Simulation summary

We ran HSE06 on a neutral nickel vacancy (site 2 of 2) in Ni6PtSn (P-6m2) (24-atom supercell, referenced to the pure elements) (remark: doubtful: it includes the strain energy of another functional's geometry) and found that its formation enthalpy is 0.57 eV.